Simulation summary

A Zr atom (bonded to 4 I, and to 3 Cu of the surface) of intact adsorbed ZrI4 on clean (111) surface of copper (adsorbed at a surface density of 1.14 × 10¹⁴ per cm²) was studied in PBEsol ΔSCF on r2SCAN+rVV10 geometries (remark: its lab check passed, but had no case like this; its calibration, in a metal, may not carry over; less sure for a transition metal in a compound), where its Zr 3d5/2 XPS peak position on a Fermi-referenced binding-energy scale calibrated with one measured line equals 180.07 eV. Within rev-vdW-DF2//r2SCAN+rVV10, the reaction SiMe3* → SiMe2* + Me* (further dissociation; following SiMe3(NMe2) → SiMe3* + NMe2*; the grafted Si is bonded to one Ir of the surface) on clean (111) surface of Ir (slab model with a 1.02 nm² lateral cell) (remark: not checked against measurements) is found to have an activation energy from the start of the reaction path of 0.41 eV and a reverse activation barrier E_a(rev) of 0.28 eV. A Ga atom (bonded to 4 O; 2.47 Å from the defect) at an O vacancy holding two H (charge +2; as one H on metal and a hydroxyl; the missing O was bonded to 1 In, 1 Ga and 1 Zn; nearest metals Zn at 1.9 Å, Ga at 2.0 Å, In at 2.5 Å, Ga at 2.7 Å and Ga at 3.1 Å) in InGaZnO4 with an amorphous structure was studied in r²SCAN (remark: not checked against measurements; a learned potential made the glass; without the cell's charged background, about 0.2 eV higher per unit of positive charge; with the core hole its sign may differ), where its Ga 1s XPS binding energy shift (initial-state approximation) referenced to the mean of all Ga sites in the defect-free film equals 0.27 eV and its Ga 1s binding energy shift in the initial-state approximation, relative to the same atom without the defect equals 0.20 eV. initially bare amorphous Al2O3, after adsorbing 9.9 HF per nm² (1.11 nm² cell) was studied in HSE06//r2SCAN+rVV10 (remark: a rebuilt layer, which a real surface needn't reach; one patch of a glass that a learned potential made; the slab may be too thin), where its surface-modification-induced change in vacuum level relative to the electrostatic potential at the slab center equals 0.13 eV. an isolated neutral C–V atom pair (lowest electronic state obtained, classical binary collision, repulsive part of the potential only, energy in the centre-of-mass frame) was studied in scalar-relativistic LDA (remark: not checked against measurements), where its diffusion cross-section Q⁽¹⁾ at E = 100 eV equals 1.82 Å², its diffusion cross-section Q⁽¹⁾ at E = 300 eV equals 1.07 Å², its diffusion cross-section Q⁽¹⁾ at E = 1000 eV equals 0.476 Å² and its diffusion cross-section Q⁽¹⁾ at E = 3000 eV equals 0.191 Å². Within HSE06, a Mo(i) center in tetragonal Ge1 Si3 (space group P-4m2) (ordered phase of the alloy) (remark: a lower state may be missing; this method missed its lab check) is found to have a most positive stable charge state of 1 e and a minimum stable charge state of 0.00 e. Within r²SCAN, hydrogen interstitial (H_i) in amorphous In-Sn oxide with In:Sn = 9:1 (charge -1, H coordinated by 2 In (1.89 Å, 2.17 Å), nearest-neighbour O of H at 2.50 Å) (remark: a learned potential made the glass; this method's wavenumbers just missed their lab check) is found to have a maximum harmonic vibrational wavenumber of H of 1300 cm^-1 and a QTAIM charge of H of -0.47 e. a freestanding (001)-oriented Hf0.5Zr0.5O2 thin film 3 cation layers thick, cut from the ferroelectric orthorhombic Pca2_1 phase (P_s along c, interleaved Hf and Zr atomic layers, H⁺(ads) on the negative surface and OH⁻(ads) on the positive, 1 each per 26 Å² cell) was studied in r2SCAN+rVV10 (remark: not checked against measurements), where its ⟨M–O⟩ bond length of 2-coordinated O at the negative polar (P⁻) termination equals 2.00 Å, its average Bader charge of O bonded to 2 cations at the negative polar face equals -1.24 e, its ⟨M–O⟩ bond length of 3-coordinated O at the negative polar (P⁻) termination equals 2.16 Å, its average Bader charge of O bonded to 3 cations at the negative polar face equals -1.34 e, its ⟨M–O⟩ bond length of 4-coordinated O at the negative polar (P⁻) termination equals 2.16 Å and its average Bader charge of O bonded to 4 cations at the negative polar face equals -1.32 e. a 3-atom Cu cluster on bare Si0.5Ge0.5(100), with buckled dimers (p(2×2)) (lowest form found, unreacted with the surface) was studied in GGA-PBEsol (remark: the same calculation in r2SCAN+rVV10 missed its lab check; an atom lies within the surface; may include a change of the surface itself), where its E_(N−1) + E_1 − E_N (adsorbed clusters and isolated adatom) equals 0.57 eV. Within ωB97M-V/SMD//B3LYP-D4, the first transition state in the aqueous cleavage of the Si-H bond of SiH(SiH3)2-H (a cluster model of silicon) by OH⁻ (3 further explicit waters, etchant at 1 mol/L, associative path; at this point: Si-O forms) is found to have a Wiberg bond index of the Si–H bond to the leaving group of 0.93, an IAO charge on the central Si atom of 0.31 e, an IAO atomic charge on the departing H atom of -0.14 e and a Wiberg index of the developing Si···O bond of 0.20. the gas-phase dissociation Hf(OMe)4(OH2) → Hf(OMe)3(OH2) + OCH3 was studied in B2GP-PLYP-D3(BJ)//ωB97X-D3(BJ) (remark: not checked against measurements), where its ΔE_diss(0 K) equals 5.23 eV. Within HSE06 on r2SCAN+rVV10 geometries, wurtzite Al0.75Sc0.25N doped with Ca on 12.5% of cation sites and charge-compensated by vacancies on 4.17% of the N sites (zero stress, one Al30Sc12Ca6N46 SQS supercell, best unconstrained minimum-energy path found for switching 48 f.u.) (remark: not checked against measurements) is found to have a polarisation switching barrier of 58.5 meV per formula unit. Within ωB97M-V//ωB97X-D3(BJ), the post-reaction complex for the gas-phase ligand metathesis BCl3 + Al(CH3)3 → BCl2CH3 + Al(CH3)2Cl (singlet state) (remark: not checked against measurements) is found to have an enthalpy relative to the separated reactants at 298 K of -155.5 kJ/mol. tetragonal As1 Cd1 Pt5 (space group P4/mmm) (r2SCAN lattice parameters and atomic positions) was studied in r2SCAN + Boltzmann transport with a constant mean free path (remark: not checked against measurements), where its three-axis average of the transverse orbital MR at a field-mean free path product of 100 T nm equals 1.9 %, its three-axis average of the transverse orbital MR at a field-mean free path product of 1000 T nm equals 38 %, its relative resistivity change from orbital motion in a longitudinal magnetic field, averaged over three axes at Bℓ = 100 T nm equals 0.75 % and its relative resistivity change from orbital motion in a longitudinal magnetic field, averaged over three axes at Bℓ = 1000 T nm equals 15 %. Within harmonic transition-state theory on RPBE//rev-vdW-DF2, SiHI2* -> SiHI* + I* on IrSi(011) with Si termination, in the b < a < c setting is found to have a base-10 logarithm of the forward reaction rate constant in s⁻¹ at 200 °C of 11.6, a base-10 logarithm of the forward reaction rate constant in s⁻¹ at 300 °C of 11.9, a base-10 logarithm of the forward reaction rate constant in s⁻¹ at 400 °C of 12.0 and a log10 of the reverse rate coefficient in s⁻¹ per surface site at 300 °C, for unit coverages of the reacting species of 7.3. An ordered monolayer of the silanetriol C6H8O3Si (O-H* + R-Si(OH)3 → O-Si(OH)2R* + H2O, R = phenyl) on α-quartz SiO2(0001) slab with a geminal hydroxyl coverage of 9.7 OH/nm² (Γ = 3.25 molecules nm⁻², 2/cell) was studied in BEEF-vdW on rev-vdW-DF2 geometries (remark: not checked against measurements; the silanes aren't cross-linked), where its ΔE_rxn per molecule (vs uncoated surface + gas, negative if favourable) equals -0.36 eV.